DFT results

We ran r2SCAN on NaSi2N3 (Cmc2_1, #36) and found that its shear modulus is 125 GPa and its Young's modulus is 311 GPa.

We ran r2SCAN+rVV10 on W2Te2SeS (P2_1, #4) and found that its shear modulus is 25 GPa and its Young's modulus is 64 GPa.